Compound	Symmetry	Case	Method	Result
ordered Cd0.75Zn0.25S	P3m1	Cu-on-Zn substitution (CuZn) (site 1 of 2), 1 out of 6	PBEsol+DMFT	maximum PM-phase persistent d-shell moment 0.006 μ_B; largest equal-time local magnetic moment of any d shell 0.159 μ_B
Rb2HgGeSe4	I-42m	-	DFT (PBEsol)	softest optical mode frequency at q = 0 (negative if unstable) 36.27 1/cm